Simulation summary

CrHf2N3 (P-3m1), +4.5% biaxial (0001) strain at constant perpendicular cell length by PET-OMat-S (machine-learned potential) => energy relative to the unstrained cell 71.41 meV/atom, mean in-plane stress, positive in tension 21.93 GPa
C14 Al2Hf, under biaxial strain of +1.6% in the (0001) plane by PET-MAD-S 1.6 (machine-learned potential) => energy relative to the unstrained cell 6.843 meV/atom, mean in-plane stress, positive in tension 3.912 GPa
FePd2Pt (Pmmm), -0.8% [010] uniaxial strain by SevenNet-l3i5 (machine-learned potential) => energy relative to the unstrained cell 0.488 meV/atom, uniaxial stress, positive in tension -1.336 GPa
S5SeSn3 (P3m1), under biaxial strain of +0.75% in the (0001) plane by PBE+D3(BJ) => energy relative to the unstrained cell 1.073 meV/atom, mean in-plane stress, positive in tension 1.024 GPa
SSeW, sheet, both in-plane lattice constants changed by -1% by SevenNet-0 (machine-learned potential) => energy relative to the unstrained cell 2.915 meV/atom, mean in-plane stress, positive in tension -1.567 N/m
wurtzite AlP, [1-100] axis strained by +3%, remaining dimensions unchanged by PBE => energy relative to the unstrained cell 8.501 meV/atom, uniaxial stress, positive in tension 4.278 GPa
ordered Zn0.25Cd0.75Te (P-43m), -1.2% [110] uniaxial strain by MACE-MPA-0 (machine-learned potential) => energy relative to the unstrained cell 0.595 meV/atom, uniaxial stress, positive in tension -0.455 GPa
matlockite-type BaBrF, [110] axis strained by +2.4%, remaining dimensions unchanged by PET-OMat-S (machine-learned potential) => energy relative to the unstrained cell 2.726 meV/atom, uniaxial stress, positive in tension 1.333 GPa
GeMgN2 (P3m1), +1% biaxial (0001) strain at constant perpendicular cell length by PET-MAD-S 1.6 (machine-learned potential) => energy relative to the unstrained cell 2.566 meV/atom, mean in-plane stress, positive in tension 3.362 GPa
InGa2AlSb4 (R3m), -3% biaxial strain in the (0001) plane by r2SCAN => energy relative to the unstrained cell 20.77 meV/atom, mean in-plane stress, positive in tension -3.771 GPa
InN3ScY (P3m1), under biaxial strain of +1.5% in the (0001) plane by PBE => energy relative to the unstrained cell 6.885 meV/atom, mean in-plane stress, positive in tension 5.470 GPa
rorisite (CaClF) (P4/nmm), under biaxial strain of +1.2% in the (100) plane by r2SCAN => energy relative to the unstrained cell 1.213 meV/atom, mean in-plane stress, positive in tension 1.157 GPa